Calculated properties

Q: What does MACE-MPA-0 (machine-learned potential) give for Li on the As site (Li(As)) (8-fold site) in NbAs2 (C2/m, #12) (sublattice concentration 1/24)?
A: The substitution energy is 1.59 eV.

Task: estimate the r²SCAN result for Fe on the In site (Fe(In)) in SrLa2InN (P2/m, #10) (sublattice concentration 1/6).
Answer: substitution energy 3.64 eV

Q: What does HSE06 give for Mg on the Sc site (Mg(Sc)) in C14 Laves phase ScTc2 (sublattice concentration 1/12)?
A: The substitution energy is 1.00 eV.

Task: estimate the HSE06 result for Co substituting for Ti in 1T-TiTe2 (P-3m1) (1 in 9) (remark: doubtful: it includes the strain energy of another functional's geometry).
Answer: substitution energy 2.35 eV

Task: estimate the optB88-vdW result for Bi on the Te site (Bi(Te)) in Ga2SeTe2 (Cm, #8) (sublattice concentration 1/14) (remark: doubtful: it includes the strain energy of another functional's geometry).
Answer: substitution energy 1.12 eV

Task: estimate the PBEsol result for As substituting for N in Mn3AuN (Pm-3m) (1 in 8) (remark: not the ground state).
Answer: substitution energy 4.72 eV

Q: What does HSE06 give for Bi substituting for Pd in Pd2B (Pnnm) (1 in 16)?
A: The substitution energy is 2.99 eV.

Q: What does mBEEF give for As on the Se site (As(Se)) in ordered Mg0.25Cd0.75Se0.25Te0.75 (Amm2, #38) (sublattice concentration 1/4) (remark: doubtful: it includes the strain energy of another functional's geometry)?
A: The substitution energy is 2.06 eV.

Q: What does r2SCAN+SOC give for Sn on the Sb site (Sn(Sb)) (site 4 of 7) in ordered In0.625Al0.375P0.125Sb0.875 (Pm, #6) (sublattice concentration 1/14) (remark: doubtful: it includes the strain energy of another functional's geometry)?
A: The substitution energy is 0.97 eV.

Q: What does r²SCAN give for Ba substituting for Rb in Rb2AcOsO6 (Fm-3m) (1 in 8) (remark: doubtful)?
A: The substitution energy is -2.83 eV.

Q: What does r2SCAN+D3(BJ) give for Bi on the As site (Bi(As)) (site 6 of 6) in ordered GaP0.125As0.75Sb0.125 (Pm, #6) (sublattice concentration 1/12)?
A: The substitution energy is 1.29 eV.

Q: What does vdW-DF2 give for Mo on the Si site (Mo(Si)) in BaSiP2O8 (C2/m, #12) (sublattice concentration 1/4) (remark: doubtful: it includes the strain energy of another functional's geometry)?
A: The substitution energy is 2.13 eV.

Q: What does HSE06 give for W on the Hf site (W(Hf)) (8-fold site) in Hf5Ge3 (P63/mcm, #193) (sublattice concentration 1/20)?
A: The substitution energy is 1.04 eV.

Task: estimate the PBEsol result for In on the Ag site (In(Ag)) (6-fold site) in Zr3Ag3S8 (R-3m, #166) (sublattice concentration 1/6).
Answer: substitution energy -2.04 eV

Task: estimate the PET-OMat-S (machine-learned potential) result for Cr on the Ta site (Cr(Ta)) in MAX-phase Ta2GaC (sublattice concentration 1/16).
Answer: substitution energy 1.05 eV

Q: What does SevenNet-0 (machine-learned potential) give for P on the Se site (P(Se)) in ordered SnSe0.25Te0.75 (Cmmm, #65) (sublattice concentration 1/4)?
A: The substitution energy is 1.03 eV.

Q: What does r²SCAN give for Sb on the Te site (Sb(Te)) in Bi2O2Te (I4/mmm, #139) (sublattice concentration 1/5)?
A: The substitution energy is 1.58 eV.

Q: What does LDA give for Mn on the Co site (Mn(Co)) in SrIrCoSi2 (I-4m2, #119) (sublattice concentration 1/5) (remark: doubtful: it includes the strain energy of another functional's geometry)?
A: The substitution energy is 0.82 eV.

Q: What does r2SCAN+SOC give for Sc on the Ca site (Sc(Ca)) in CaAl4 (I4/mmm, #139) (sublattice concentration 1/9)?
A: The substitution energy is 0.95 eV.

Q: What does PBEsol give for Pb on the Sn site (Pb(Sn)) in ordered Sn0.25Ge0.375Si0.375 (Amm2, #38) (sublattice concentration 1/8)?
A: The substitution energy is 0.71 eV.

Q: What does optB88-vdW give for Se on the P site (Se(P)) (site 3 of 10) in SrSi7P10 (P1, #1) (sublattice concentration 1/20) (remark: doubtful: it includes the strain energy of another functional's geometry)?
A: The substitution energy is 0.68 eV.

Task: estimate the r²SCAN result for Ta on the Hf site (Ta(Hf)) (4-fold site) in Hf2Ti6C5 (Cm, #8) (sublattice concentration 1/4).
Answer: substitution energy -0.02 eV

Q: What does MACE-MPA-0 (machine-learned potential) give for Co on the Si site (Co(Si)) (4-fold site) in Pt2Si3 (P63/mmc, #194) (sublattice concentration 1/18)?
A: The substitution energy is 0.41 eV.

Task: estimate the PBEsol result for Zr substituting for Ca in Ca2PtAu (Fm-3m) (1 in 16).
Answer: substitution energy -0.05 eV